Computed values

r2SCAN run on NiRh4Pt7 [P-3m1] finished: plasma frequency = 6.16 eV, rms Fermi velocity = 3.91 ×10⁵ m/s, resistivity times mean free path = 5.91 ×10⁻¹⁶ Ω m², lowest plasma frequency = 4.11 eV, highest plasma frequency = 6.96 eV, resistivity times mean free path along best axis = 4.53 ×10⁻¹⁶ Ω m²
r2SCAN+rVV10 run on rhombohedral ordered LaTe0.75S0.25 [R-3m, #166] finished: plasma frequency = 2.82 eV, rms Fermi velocity = 4.10 ×10⁵ m/s, resistivity times mean free path = 27.5 ×10⁻¹⁶ Ω m², lowest plasma frequency = 2.41 eV, highest plasma frequency = 3.01 eV, resistivity times mean free path along best axis = 25.1 ×10⁻¹⁶ Ω m²
r2SCAN run on monoclinic VCoPt3 [C2/c, #15] finished: plasma frequency = 2.44 eV, rms Fermi velocity = 2.07 ×10⁵ m/s, resistivity times mean free path = 20.0 ×10⁻¹⁶ Ω m², lowest plasma frequency = 1.66 eV, highest plasma frequency = 3.44 eV, resistivity times mean free path along best axis = 11.8 ×10⁻¹⁶ Ω m²
r2SCAN run on cubic SrMgAg4 [F-43m, #216] finished: plasma frequency = 5.20 eV, rms Fermi velocity = 6.26 ×10⁵ m/s, resistivity times mean free path = 13.0 ×10⁻¹⁶ Ω m²
r2SCAN run on orthorhombic YCu2Al4 [Pnma, #62] finished: plasma frequency = 3.63 eV, rms Fermi velocity = 5.45 ×10⁵ m/s, resistivity times mean free path = 21.6 ×10⁻¹⁶ Ω m², lowest plasma frequency = 2.35 eV, highest plasma frequency = 4.63 eV, resistivity times mean free path along best axis = 13.7 ×10⁻¹⁶ Ω m²
r2SCAN run on tetragonal TaAu5 [P4/mmm, #123] finished: plasma frequency = 6.00 eV, rms Fermi velocity = 7.25 ×10⁵ m/s, resistivity times mean free path = 11.0 ×10⁻¹⁶ Ω m², lowest plasma frequency = 4.98 eV, highest plasma frequency = 6.45 eV, resistivity times mean free path along best axis = 9.39 ×10⁻¹⁶ Ω m²
r2SCAN run on C14 Laves phase ScTc2 finished: plasma frequency = 4.35 eV, rms Fermi velocity = 3.36 ×10⁵ m/s, resistivity times mean free path = 9.91 ×10⁻¹⁶ Ω m², lowest plasma frequency = 4.34 eV, highest plasma frequency = 4.38 eV, resistivity times mean free path along best axis = 9.24 ×10⁻¹⁶ Ω m²
r2SCAN run on tetragonal YMg8Cu4 [I4/mmm, #139] finished: plasma frequency = 4.49 eV, rms Fermi velocity = 5.29 ×10⁵ m/s, resistivity times mean free path = 14.4 ×10⁻¹⁶ Ω m², lowest plasma frequency = 4.36 eV, highest plasma frequency = 4.72 eV, resistivity times mean free path along best axis = 13.2 ×10⁻¹⁶ Ω m²
r2SCAN+rVV10 run on K2MgBr6 [C2/m] finished: plasma frequency = 3.49 eV, rms Fermi velocity = 11.7 ×10⁵ m/s, resistivity times mean free path = 46.8 ×10⁻¹⁶ Ω m², lowest plasma frequency = 0.04 eV, highest plasma frequency = 6.05 eV, resistivity times mean free path along best axis = 15.6 ×10⁻¹⁶ Ω m²
r2SCAN run on monoclinic HfNb2Al [P21/m, #11] finished: plasma frequency = 4.33 eV, rms Fermi velocity = 4.11 ×10⁵ m/s, resistivity times mean free path = 11.8 ×10⁻¹⁶ Ω m², lowest plasma frequency = 2.62 eV, highest plasma frequency = 5.75 eV, resistivity times mean free path along best axis = 6.88 ×10⁻¹⁶ Ω m²
r2SCAN run on tetragonal La4AgGa [P4/mcc, #124] finished: plasma frequency = 2.89 eV, rms Fermi velocity = 2.96 ×10⁵ m/s, resistivity times mean free path = 19.2 ×10⁻¹⁶ Ω m², lowest plasma frequency = 2.22 eV, highest plasma frequency = 3.90 eV, resistivity times mean free path along best axis = 11.0 ×10⁻¹⁶ Ω m²
r2SCAN run on tetragonal HfCo5Al4 [P4/mmm, #123] finished: plasma frequency = 3.13 eV, rms Fermi velocity = 4.32 ×10⁵ m/s, resistivity times mean free path = 23.9 ×10⁻¹⁶ Ω m², lowest plasma frequency = 2.87 eV, highest plasma frequency = 3.25 eV, resistivity times mean free path along best axis = 21.8 ×10⁻¹⁶ Ω m²